{"compound": "reaction C2H4* → 2 CH2* on Si-terminated ZrSi2(021) (axes c < a < b)", "method": "harmonic transition-state theory on optB88-vdW//rev-vdW-DF2", "remark": "the same calculation in rev-vdW-DF2 missed its lab check on barriers", "log10 of the forward rate constant in s⁻¹ (200 °C)": 6.1, "log10 of the forward rate constant in s⁻¹ (300 °C)": 7.3, "log10 of the forward rate constant in s⁻¹ (400 °C)": 8.2, "log10 of the backward rate constant in s⁻¹ (300 °C, per site at unit coverages)": 4.5, "log10 of the reaction probability per collision from the gas (300 °C)": -0.2}
{"compound": "reaction Ru(CH3)Cp(CO)2* → Ru(CH3)Cp(CO)* + CO* on Ru(0001)", "method": "harmonic transition-state theory on RPBE//rev-vdW-DF2", "remark": "the saddle has no imaginary mode on a rigid slab; it probably has a faster way to split", "log10 of the forward rate constant in s⁻¹ (200 °C)": 13.0, "log10 of the forward rate constant in s⁻¹ (300 °C)": 13.1, "log10 of the forward rate constant in s⁻¹ (400 °C)": 13.1, "log10 of the backward rate constant in s⁻¹ (300 °C, per site at unit coverages)": 4.9, "log10 of the reaction probability per collision from the gas (300 °C)": -2.5}
{"compound": "reaction Rh(cod)* → Rh* + cod* on Rh(211)", "system": "cod: 1,5-cyclooctadiene", "method": "harmonic transition-state theory on r2SCAN+rVV10//rev-vdW-DF2", "remark": "the same calculation in rev-vdW-DF2 missed its lab check on barriers; DFT didn't follow the whole path; the slab's lower magnetic state isn't used", "log10 of the forward rate constant in s⁻¹ (200 °C)": -1.8, "log10 of the forward rate constant in s⁻¹ (300 °C)": 0.6, "log10 of the forward rate constant in s⁻¹ (400 °C)": 2.3, "log10 of the backward rate constant in s⁻¹ (300 °C, per site at unit coverages)": 2.3}
{"compound": "the reaction AlH(N(CH3)3)* → Al(N(CH3)3)* + H* on Ir(111)", "method": "harmonic transition-state theory on RPBE//rev-vdW-DF2", "remark": "a bond is so stretched that an adsorbate may be little more than its pieces", "log10 of the forward rate constant in s⁻¹ (200 °C)": 12.1, "log10 of the forward rate constant in s⁻¹ (300 °C)": 12.3, "log10 of the forward rate constant in s⁻¹ (400 °C)": 12.5}
{"compound": "C₂H₆(ads) → C₂H₅(ads) + H(ads) on the Mo(111) surface", "method": "harmonic transition-state theory on r2SCAN+rVV10//rev-vdW-DF2", "remark": "the same calculation in rev-vdW-DF2 missed its lab check on barriers", "log10 of the forward rate constant in s⁻¹ (200 °C)": 7.4, "log10 of the forward rate constant in s⁻¹ (300 °C)": 8.2, "log10 of the forward rate constant in s⁻¹ (400 °C)": 8.8, "log10 of the backward rate constant in s⁻¹ (300 °C, per site at unit coverages)": 3.3, "log10 of the reaction probability per collision from the gas (300 °C)": -2.9}
{"compound": "the reaction Hf(N(CH3)2)2(NH3)* → Hf(N(CH3)2)2(NH2)* + H* on Hf/N-terminated HfN(100)", "method": "harmonic transition-state theory on rev-vdW-DF2", "remark": "this method missed its lab check on barriers; the program warned about an electronic state; the barrier may be too low, as DFT didn't follow the whole path", "log10 of the forward rate constant in s⁻¹ (200 °C)": 8.2, "log10 of the forward rate constant in s⁻¹ (300 °C)": 8.8, "log10 of the forward rate constant in s⁻¹ (400 °C)": 9.3, "log10 of the backward rate constant in s⁻¹ (300 °C, per site at unit coverages)": 1.9}
{"compound": "formation of Ni(PF₃)₃* and PF₃* from Ni(PF₃)₄* on the Ni/Si-terminated (111) facet of NiSi already carrying 13.0 Si adatoms per nm²", "system": "cell cross-section 1.54 nm^2", "method": "harmonic transition-state theory on optB88-vdW//rev-vdW-DF2", "remark": "the same calculation in rev-vdW-DF2 missed its lab check on clean surfaces' barriers; the surface itself rearranges; the search may have missed a lower arrangement of the layer", "log10 of the forward rate constant in s⁻¹ (200 °C)": 5.6, "log10 of the forward rate constant in s⁻¹ (300 °C)": 6.9, "log10 of the forward rate constant in s⁻¹ (400 °C)": 7.8, "log10 of the backward rate constant in s⁻¹ (300 °C, per site at unit coverages)": 3.2, "log10 of the reaction probability per collision from the gas (300 °C)": -4.4}
{"compound": "elementary step SiH₃Cl* + * → SiH₃* + Cl* on tetragonal MoSi₂(112) with Si termination", "method": "harmonic transition-state theory on optB88-vdW//rev-vdW-DF2", "remark": "the same calculation in rev-vdW-DF2 missed its lab check on barriers", "log10 of the forward rate constant in s⁻¹ (200 °C)": 7.2, "log10 of the forward rate constant in s⁻¹ (300 °C)": 7.9, "log10 of the forward rate constant in s⁻¹ (400 °C)": 8.4, "log10 of the backward rate constant in s⁻¹ (300 °C, per site at unit coverages)": -2.3, "log10 of the reaction probability per collision from the gas (300 °C)": -3.9}
{"compound": "decomposition of adsorbed Al(C₂H₅)Cl₂ to adsorbed AlCl₂ and adsorbed C₂H₅ on Al/Ni-terminated NiAl(110)", "method": "harmonic transition-state theory on rev-vdW-DF2", "remark": "this method missed its lab check on barriers", "log10 of the forward rate constant in s⁻¹ (200 °C)": 5.1, "log10 of the forward rate constant in s⁻¹ (300 °C)": 6.4, "log10 of the forward rate constant in s⁻¹ (400 °C)": 7.3, "log10 of the backward rate constant in s⁻¹ (300 °C, per site at unit coverages)": 10.2, "log10 of the reaction probability per collision from the gas (300 °C)": 0.0}
{"compound": "the reaction ScCl3* + Al* → ScCl2* + AlCl* on Al/Sc-terminated Al3Sc(111)", "method": "harmonic transition-state theory on r2SCAN+rVV10//rev-vdW-DF2", "remark": "the same calculation in rev-vdW-DF2 missed its lab check on barriers", "log10 of the forward rate constant in s⁻¹ (200 °C, per site at unit coverages)": 2.7, "log10 of the forward rate constant in s⁻¹ (300 °C, per site at unit coverages)": 4.5, "log10 of the forward rate constant in s⁻¹ (400 °C, per site at unit coverages)": 5.7, "log10 of the backward rate constant in s⁻¹ (300 °C, per site at unit coverages)": 9.9}
{"compound": "decomposition of adsorbed IrH(PF₃)₃ to adsorbed IrH(PF₃)₂ and adsorbed PF₃ on Al/Ir-terminated IrAl(110)", "method": "harmonic transition-state theory on RPBE//rev-vdW-DF2", "remark": "the barrier may be too low, as DFT didn't follow the whole path", "log10 of the forward rate constant in s⁻¹ (200 °C)": 8.3, "log10 of the forward rate constant in s⁻¹ (300 °C)": 9.2, "log10 of the forward rate constant in s⁻¹ (400 °C)": 9.9, "log10 of the backward rate constant in s⁻¹ (300 °C, per site at unit coverages)": -1.1}
{"compound": "the reaction Si2Cl6* → SiCl2SiCl3* + Cl* on Si-terminated TiSi(210) (axes b < c < a)", "method": "harmonic transition-state theory on optB88-vdW//rev-vdW-DF2", "remark": "the same calculation in rev-vdW-DF2 missed its lab check on barriers; DFT didn't follow the whole path; the saddle is mainly another motion than the bond's breaking", "log10 of the forward rate constant in s⁻¹ (200 °C)": 11.4, "log10 of the forward rate constant in s⁻¹ (300 °C)": 11.5, "log10 of the forward rate constant in s⁻¹ (400 °C)": 11.6, "log10 of the backward rate constant in s⁻¹ (300 °C, per site at unit coverages)": -4.5, "log10 of the reaction probability per collision from the gas (300 °C)": 0.0}